Simulation summary

[r²SCAN+rVV10] a-(HfO2)0.54(SiO2)0.24(SrO)0.11(ZrO2)0.11 (remark: a learned potential made the glass): ρ = 6.688 g/cm3, E = 112 GPa, average cation CN = 5.82, avg. bond length = 2.102 Å, formation energy per atom = -3.50 eV/atom
[r²SCAN+rVV10] amorphous In66Sn34 oxide (remark: a learned potential made the glass): ρ = 6.731 g/cm3, E = 108 GPa, average cation CN = 5.68, avg. bond length = 2.126 Å, formation energy per atom = -1.78 eV/atom
[r2SCAN] Co70Hf18Al12 metallic glass (remark: a learned potential made the glass): ρ = 9.798 g/cm3, average coordination number = 12.5, avg. bond length = 2.644 Å, formation energy per atom = -0.119 eV/atom
[r²SCAN+rVV10] a-Ge38S62 (remark: a learned potential made the glass): ρ = 3.001 g/cm3, E = 22.5 GPa, average coordination number = 2.73, avg. bond length = 2.255 Å, formation energy per atom = -0.266 eV/atom
[r²SCAN+rVV10] amorphous Si0.5Na0.23P0.21Al0.06Ox (remark: a learned potential made the glass): ρ = 2.344 g/cm3, E = 46.5 GPa, average cation CN = 4.23, avg. bond length = 1.828 Å, formation energy per atom = -2.76 eV/atom
[r²SCAN+rVV10] amorphous Zn70In17Mg13 oxide (remark: a learned potential made the glass): ρ = 5.498 g/cm3, E = 98.8 GPa, average cation CN = 4.38, avg. bond length = 2.025 Å, formation energy per atom = -1.73 eV/atom
[r²SCAN+rVV10] amorphous Zr91Hf9 oxynitride with 50% N (remark: a learned potential made the glass): ρ = 6.019 g/cm3, E = 159 GPa, average cation CN = 6.05, avg. bond length = 2.163 Å, formation energy per atom = -2.64 eV/atom
[r²SCAN+rVV10] a-(Al2O3)0.493(HfO2)0.507 (remark: a learned potential made the glass): ρ = 5.761 g/cm3, E = 154 GPa, average cation CN = 5.14, avg. bond length = 1.929 Å, formation energy per atom = -3.41 eV/atom